1. rhombohedral LuZn₈Co₁₅S₃₂ (space group R3̄m, rhombohedral): DFT-r2SCAN G 57 GPa, E 147 GPa
2. orthorhombic Cs₂HfO₃ (space group Cmcm, orthorhombic): r²SCAN+rVV10 G 11 GPa, E 30 GPa
3. trigonal Li₂Sc₂Zr₅N₈ (space group P3m1, trigonal): DFT-r2SCAN G 145 GPa, E 351 GPa
4. ordered inverse spinel Mg₂SnO₄ (space group P4₁22, tetragonal): r²SCAN+rVV10 G 75 GPa, E 192 GPa
5. tetragonal TiAl₂Si (space group I4̄m2, tetragonal): DFT-r2SCAN G 103 GPa, E 244 GPa
6. orthorhombic Hf₂N₂Po (space group Immm, orthorhombic): DFT-r2SCAN G 55 GPa, E 143 GPa
7. trigonal HgMo₂Se₄ (space group P3̄m1, trigonal): DFT-r2SCAN G 19 GPa, E 49 GPa
8. tetragonal MgFe₂Ir₄Be (space group I4₁/amd, tetragonal): DFT-r2SCAN G 118 GPa, E 304 GPa
9. WB (space group Pnma): DFT-r2SCAN G 155 GPa, E 406 GPa [experiment: WB (β, orthorhombic Bf CrB-type, Cmcm): Young's modulus 608 GPa]
10. cubic Bi₂CdSe₄ (space group Fd3̄m, cubic): r²SCAN+rVV10 G 13 GPa, E 37 GPa
11. trigonal Ti₁₁VSi₆ (space group P3̄1m, trigonal): DFT-r2SCAN G 89 GPa, E 223 GPa
12. Eu3Ni7B2 (space group R-3m): DFT-r2SCAN G 56 GPa, E 145 GPa
13. monoclinic Gd₃BiO₃ (space group C2/m, monoclinic): DFT-r2SCAN G 44 GPa, E 114 GPa
14. tetragonal Ba₂MoO₄ (space group I4/mmm, tetragonal): DFT-r2SCAN G 59 GPa, E 153 GPa
15. Dy5Mo(BO3)6 (space group P-3): DFT-r2SCAN G 61 GPa, E 161 GPa
16. KSc4ZrOsIr3Au2 (space group P4mm): DFT-PBEsol G 48 GPa, E 125 GPa